DFT results

C3H7O2N in P-1; r2SCAN+rVV10; 2p orbital population per N atom (occupied states): 4.2; DOS-weighted average of E − E_VBM over occupied N 2p states: -4.31 eV
MnGe2O6 in P42/mnm; r2SCAN+U; 3d orbital population per Mn atom (occupied states): 4.7; DOS-weighted average of E − E_VBM over occupied Mn 3d states: -4.49 eV; 4s orbital population per Ge atom (occupied states): 0.6; DOS-weighted average of E − E_VBM over occupied Ge 4s states: -8.44 eV; 4p orbital population per Ge atom (occupied states): 0.9; DOS-weighted average of E − E_VBM over occupied Ge 4p states: -5.41 eV
AsBr₅Cl₆ in P1̄; r2SCAN+rVV10; 4s orbital population per As atom (occupied states): 1.4; DOS-weighted average of E − E_VBM over occupied As 4s states: -12.65 eV; 4p orbital population per As atom (occupied states): 2.4; 4p orbital population per Br atom (occupied states): 4.9; DOS-weighted average of E − E_VBM over occupied Br 4p states: -2.18 eV; 3p orbital population per Cl atom (occupied states): 5.3
C6H6LaNO8S in P-1; r2SCAN+rVV10; 4f orbital population per La atom (occupied states): 0.2; DOS-weighted average of E − E_VBM over occupied La 4f states: -2.60 eV; 2p orbital population per C atom (occupied states): 2.7; DOS-weighted average of E − E_VBM over occupied C 2p states: -5.09 eV; 2p orbital population per O atom (occupied states): 4.8; DOS-weighted average of E − E_VBM over occupied O 2p states: -3.07 eV
ScMg₂Ni in I4/mmm; r²SCAN; 3d orbital population per Sc atom (occupied states): 2.2; occupied Sc 3d band centre relative to E_F: -1.74 eV; 3d orbital population per Ni atom (occupied states): 9.0; occupied Ni 3d band centre relative to E_F: -1.96 eV
C₈H₂₂Al₂F₂N₂O₈P₂ in P1̄; r2SCAN+rVV10; 2p orbital population per F atom (occupied states): 5.7; DOS-weighted average of E − E_VBM over occupied F 2p states: -2.56 eV
RbSbS₆ in P2₁/c; r2SCAN+rVV10; 4p orbital population per Rb atom (occupied states): 6.0; DOS-weighted average of E − E_VBM over occupied Rb 4p states: -10.62 eV; 5s orbital population per Sb atom (occupied states): 1.8; DOS-weighted average of E − E_VBM over occupied Sb 5s states: -8.12 eV; 5p orbital population per Sb atom (occupied states): 2.4; 3p orbital population per S atom (occupied states): 4.3
TlMoCl6 in R-3m; r2SCAN+U+rVV10; 6s orbital population per Tl atom (occupied states): 2.0; DOS-weighted average of E − E_VBM over occupied Tl 6s states: -3.27 eV; 6p orbital population per Tl atom (occupied states): 0.7; 4d orbital population per Mo atom (occupied states): 4.4; 3p orbital population per Cl atom (occupied states): 5.3; DOS-weighted average of E − E_VBM over occupied Cl 3p states: -2.35 eV